DFT results

At the LAK on r2SCAN geometries level, a Ga atom (bonded to 4 O at 1.80 to 1.89 Å) (the lower in coupling of 2 such) in a-InGaZnO4 model prepared by cooling at 270 K/ps (non-defective cell, melt-quench realization 8) (remark: such values missed their lab check; a learned potential made the glass) shows a ⁷¹Ga NMR quadrupolar coupling parameter C_Q of -20.1 MHz.